First-principles data

Crystal, Space group, Theory, Result
Hg9Cd11Te4S16, P-4, r2SCAN+rVV10, energy of formation -0.49 eV/atom
filled skutterudite LaRu4As12, Im-3, r²SCAN, net moment 0.00 μB/atom